Sn on Si's site next to interstitial Cr in diamond cubic Si in Fd-3m (charge +1, spin 5/2, about C2v symmetry, nucleus: Si with 4 Si at 2.34 to 2.36 Å, 4.54 Å from the atom with the most spin, mean of 4 alike) was studied in r2SCAN on HSE06 geometries, where its net spin on the atom (in its Voronoi cell) equals 0.009 electrons.

Within RPBE, platinum diffusion along the Σ5 (210)[001] symmetric tilt grain boundary in fcc iridium (remark: the same calculation in r2SCAN missed its lab check) is found to have a segregation energy from its most stable site in bulk Ir (negative if bound) of -0.48 eV.

Within ωB97M-V//ωB97X-D3(BJ), the homogeneous gas reaction in which RhH(CO)₃ oxidatively adds SiHCl₃ to afford RhH₂(SiCl₃)(CO)₃ (remark: this method missed its lab check on transition metals' reaction enthalpies) is found to have a reaction enthalpy at 298 K of -81.1 kJ/mol, a Gibbs energy of reaction at 100 °C and 1 bar of -14.8 kJ/mol, a Gibbs energy of reaction at 200 °C and 1 bar of 3.8 kJ/mol, a Gibbs energy of reaction at 300 °C and 1 bar of 22.2 kJ/mol and a Gibbs energy of reaction at 400 °C and 1 bar of 40.6 kJ/mol.

PF₂* → PF* + F* on Rh(100) was studied in r2SCAN+rVV10//rev-vdW-DF2 (remark: not checked against measurements), where its reaction energy (each species adsorbed separately) equals -0.77 eV.

Within HSE06 on r2SCAN geometries, zinc-blende SiC (3C, F-43m) with 3.12% Ti substitution on the Si sublattice (1.5×10²¹ dopants/cm³) (non-SOC calculation, ordered array of neutral impurities, host at its undoped r2SCAN lattice constants) (remark: this method missed its lab check) is found to have a calculated change in the band gap on doping (between the host-like band edges) of 0.102 eV.

Li on Ga's site next to Sn on Ga's site in wurtzite GaN in P63mc (charge -1, Cs symmetry, local vibrational mode: the 5th highest of 9, in a phonon gap) was studied in DFT (r2SCAN) (remark: its lab check passed, but had no case like this), where its isotope shift of the harmonic wavenumber (¹⁵N in place of ¹⁴N at an N 2.04 Å from the defect's Li) equals -8.3 cm-1.

the homogeneous gas-phase protolytic reaction between TiI₄ and PH₃ producing Ti(PH₂)I₃ and HI was studied in CCSD(T)//ωB97X-D3(BJ) (remark: the same calculation in ωB97M-V missed its lab check on transition metals' reaction enthalpies), where its reaction enthalpy at 298 K equals 119.6 kJ/mol.

A K_W center in WN in Pm3̄m, cubic (rich limits from the elemental reference phases or the onset of spontaneous vacancy formation, neglecting secondary compound phases) was studied in PBEsol on r2SCAN geometries (remark: not checked against measurements), where its solution energy (W-rich, K from bulk K) equals 7.69 eV and its solution energy (N-rich, K from bulk K) equals 6.60 eV.